Computed values

compound; case; functional; remark; lower limit of log10 r_uptake(Ru(0001)) − log10 r_uptake(HfO2) at 350 °C; maximum log10 ratio of uptake rates, Ru(0001) over HfO2, at 350 °C (upper bound)
clean Ru(0001) vs. amorphous HfO2 with 6.7 OH/nm²; "initial uptake of HfCl4 after the inhibitor trimethylamine (100 Pa; a full layer wherever it stays), precursor partial pressure 10 Pa"; transition-state theory on optB88-vdW//r2SCAN+rVV10 (no better than guessing on published processes); "r2SCAN+rVV10 missed its lab check on sticking probabilities; first steps on ideal surfaces, not a film's selectivity; one patch of a glass that a learned potential made; the limits are for a further step that takes 1 s or no time; this approach missed its lab check on selectivity; uptake on HfO2 may be too high; uptake on Ru(0001) is rough"; -4.0; -2.1